Formula & Symmetry & System & Functional & Half the trace of the surface stress tensor (tensile positive) [N/m] \\
\hline
Pt$_{3}$Ge$_{2}$ & Cmcm & (100) face, outermost layer Pt$_{3}$Ge$_{2}$, subsurface Pt$_{3}$Ge$_{2}$ & DFT-r2SCAN & 0.6 \\
Co$_{5}$Ga & C2/m & (010) face, outermost layer a half layer of CoGa, subsurface 2 Co & DFT-r2SCAN & 2.6 \\
HfZrAs2Te2 & Imm2 & (010) surface, ending in As over HfZrTe2 & DFT-r2SCAN & 0.9 \\
SrMg$_{4}$Ag$_{2}$ & P4$_{2}$/mnm & (110) face, outermost layer Ag (out of Mg$_{2}$Ag), subsurface 2 Mg (out of Mg$_{2}$Ag) and 2 Mg & DFT-r2SCAN & 0.1 \\
D019 Fe$_{3}$Ge & - & (0001) face, outermost layer Fe$_{3}$Ge, subsurface Fe$_{3}$Ge & DFT-r2SCAN & 2.9 \\
CuNbTe$_{2}$ & P2$_{1}$/m & (001) face, outermost layer Cu, subsurface Te & DFT-r2SCAN & 0.3 \\
MnSnSb & Fmmm & (111) surface, ending in Sn over Mn & DFT-r2SCAN & 0.7 \\
MgGa5O8 & F-43m & (310) surface, ending in half a plane of Ga2O4 over 2 O & DFT-r2SCAN & 2.6 \\